Computed values

RuO4 adsorbed on a full inhibitor layer of 1-hexyne (bound by BuCCH → C6H9* + ½ H2; 5.6 per nm²) on clean TiN(100) surface (slab cell with a surface area of 1.78 nm²) was studied in optB88-vdW//r²SCAN+rVV10 (remark: not checked against measurements; it binds more strongly between the inhibitors; its electronic state is in doubt; the adsorbed precursor is ionized, so this holds only at about one per cell), where its adsorption energy of the intact molecule, negative when bound equals -0.85 eV.